DFT results

[BEEF-vdW] cubic SrCaAuAs (F4̄3m, #216): formation energy = -1.0 eV/atom
[r²SCAN+rVV10] hexagonal B₆P₅N (P6̄2m, #189): formation energy = -0.1 eV/atom
[SCAN+rVV10] monoclinic GaAlIn₂Sb₄ (Cm, #8) (remark: doubtful: it includes the strain energy of another functional's geometry): formation energy = -0.1 eV/atom
[optB88-vdW] hexagonal LaAgAs (P6₃/mmc, #194): formation energy = -0.8 eV/atom